First-principles data

* film of cubic CoGa (110) on cubic NiAl (110): r2SCAN+rVV10 work of interfacial separation 3.90 J/m2, shortest nearest-neighbour distance across the interface 2.44 Å, contact potential difference 0.13 eV
* film of L12 HfIr₃ (100) on hexagonal SrCuAs (101̄0): r2SCAN+rVV10 (remark: this method failed a lab check: work of separation) work of interfacial separation 2.35 J/m2
* I4/mcm Ni2B(110) on Pm-3m LaPd3(100): r2SCAN+rVV10 work of interfacial separation 3.68 J/m2, shortest nearest-neighbour distance across the interface 2.17 Å, contact potential difference -0.07 eV
* I4/mmm Ba2PbO4(001) on P21/c NdSe2(100): r2SCAN+rVV10 work of interfacial separation 0.82 J/m2, shortest nearest-neighbour distance across the interface 2.20 Å, interfacial dipole shift -3.64 eV
* interface between Co (0001) and CrB-structured YSi (111): r2SCAN+rVV10 (remark: this method failed its lab check) work of separation (WoS) 2.97 J/m2, adhesion energy Wad (capped at twice the metal's surface energy) 2.97 J/m2, equilibrium contact angle 80 degrees
* film of tetragonal TiAl (110) on chalcopyrite-type CuPN₂ (101): r2SCAN+rVV10 (remark: this method failed a lab check: work of separation) work of interfacial separation 3.42 J/m2
* interface between Ir (111) and Ga₂O₃ (0001) (corundum type): r2SCAN+rVV10 (remark: this method failed a lab check: a work of adhesion's change between two substrates) work of separation (WoS) 1.31 J/m2, adhesion energy Wad (capped at twice the metal's surface energy) 1.31 J/m2, equilibrium contact angle 123 degrees
* film of cubic InAs (110) on tetragonal AgInS₂ (101): r2SCAN+rVV10 work of interfacial separation 0.69 J/m2, shortest nearest-neighbour distance across the interface 2.28 Å, interfacial dipole shift -0.64 eV
* Pd(001) on ZrO2(−111) (baddeleyite structure): r2SCAN+rVV10 (remark: this method failed a lab check: a work of adhesion's change between two substrates) work of separation (WoS) 1.34 J/m2, adhesion energy Wad (capped at twice the metal's surface energy) 1.34 J/m2, equilibrium contact angle 111 degrees
* film of tetragonal CaHCl (001) on tetragonal Ba₂SnO₄ (001): r2SCAN+rVV10 work of interfacial separation 0.25 J/m2, shortest nearest-neighbour distance across the interface 3.30 Å, interfacial dipole shift -0.02 eV
* Mo(110) on TaC(110) (rock salt structure): r2SCAN+rVV10 work of separation (WoS) 5.20 J/m2, adhesion energy Wad (capped at twice the metal's surface energy) 5.20 J/m2, equilibrium contact angle 57 degrees, metal–substrate distance 1.97 Å
* interface between Cr (110) and β-NaFeO2-structured MgSiN₂ (100): r2SCAN+rVV10 (remark: this method failed its lab check) work of separation (WoS) 2.66 J/m2, adhesion energy Wad (capped at twice the metal's surface energy) 2.66 J/m2, equilibrium contact angle 99 degrees
* film of fcc Th (110) on tetragonal InGaSb₂ (112) [zincblende (110)]: r2SCAN+rVV10 (remark: this method failed a lab check: work of separation) work of interfacial separation 2.59 J/m2
* film of tetragonal AlGaAs₂ (100) [zincblende (110)] on ferroelectric orthorhombic HfO₂ (110): r2SCAN+rVV10 work of interfacial separation 1.36 J/m2, shortest nearest-neighbour distance across the interface 1.78 Å, interfacial dipole shift 2.01 eV
* film of bcc W (111) on cubic Pd₁₃Te₃ (111): r2SCAN+rVV10 work of interfacial separation 5.09 J/m2, shortest nearest-neighbour distance across the interface 2.64 Å, contact potential difference -0.42 eV
* P42/mnm GeO2(100) on Fm-3m CaSe(100): r2SCAN+rVV10 work of interfacial separation 0.37 J/m2, shortest nearest-neighbour distance across the interface 2.70 Å, interfacial dipole shift 1.05 eV
* film of hexagonal TaB₂ (101̄2) on tetragonal Sr₃Ti₂O₇ (001): r2SCAN+rVV10 (remark: this method failed a lab check: work of separation) work of interfacial separation 1.72 J/m2
* Pnma PdGe(101) on P41212 SiO2(001): r2SCAN+rVV10 (remark: this method failed a lab check: work of separation) work of interfacial separation 1.44 J/m2
* film of tetragonal AlInAs₂ (100) [zincblende (110)] on cubic CdSe (110): r2SCAN+rVV10 work of separation (WoS) 1.38 J/m2, smallest atom-to-atom distance between the two slabs 2.45 Å, potential step due to the interface dipole 0.14 eV
* P-3m1 MgBe2N2(10-11) on I4/mmm Ba3In2O6(001): r2SCAN+rVV10 work of interfacial separation 1.02 J/m2, shortest nearest-neighbour distance across the interface 1.64 Å, interfacial dipole shift 1.59 eV
* Fm-3m Co2FeAl(100) on Fm-3m ThP(100): r2SCAN+rVV10 work of interfacial separation 3.83 J/m2, shortest nearest-neighbour distance across the interface 2.39 Å, contact potential difference 1.34 eV
* P213 PdGa(100) on R-3 CaMgC2O6(10-14): r2SCAN+rVV10 (remark: this method failed a lab check: work of separation) work of interfacial separation 0.54 J/m2
* Ta(110) on BeO(11−20) (wurtzite structure): r2SCAN+rVV10 (remark: this method failed a lab check: a work of adhesion's change between two substrates) work of separation (WoS) 1.34 J/m2, adhesion energy Wad (capped at twice the metal's surface energy) 1.34 J/m2, equilibrium contact angle 122 degrees
* film of orthorhombic NiSi (111) on tetragonal ZrH₂ (101): r2SCAN+rVV10 work of interfacial separation 2.86 J/m2, shortest nearest-neighbour distance across the interface 1.63 Å, contact potential difference 0.72 eV